DFT results

Formula; Case; Functional; Remark; Result
clean (1-102) facet of α-phase Al2O3; ordered monolayer of the thiol C6H6S (R-SH → RS* + H*, R = phenyl, H* on a surface anion), 4.11 molecules per nm², 2 per cell; optB88-vdW on rev-vdW-DF2 geometries; not checked against measurements; reaction energy per molecule (from the uncoated surface and the gas, negative if favourable) -1.75 eV
bare hexagonal La2O3(0001); ordered monolayer of the amine C12H27N (R-NH2 → RNH2*, R = dodecyl), 2.99 molecules per nm², 2 per cell; r2SCAN+rVV10 on rev-vdW-DF2 geometries; not checked against measurements; reaction energy per molecule (from the uncoated surface and the gas, negative if favourable) -1.67 eV
bare (110)-oriented RuAl surface; ordered monolayer of the alkyne C20H38 (R-C≡CH → RCC* + ½ H2, R = octadecyl), 3.99 molecules per nm², 1 per cell; rev-vdW-DF2; "not checked against measurements; r2SCAN+rVV10's magnetism here may be an artefact"; "reaction energy per molecule (from the uncoated surface and the gas, negative if favourable) -3.70 eV; reaction energy per area (from the uncoated surface and the gas, negative if favourable) -14.8 eV/nm²; work function of the uncoated surface 4.97 eV"
clean aluminum (111) surface; ordered monolayer of the carboxylic acid C9H18O2 (R-COOH → RCOO* + ½ H2, R = octyl), 4.15 molecules per nm², 2 per cell; optB88-vdW on rev-vdW-DF2 geometries; "not checked against measurements; a thicker slab binds a little more weakly"; reaction energy per molecule (from the uncoated surface and the gas, negative if favourable) -2.78 eV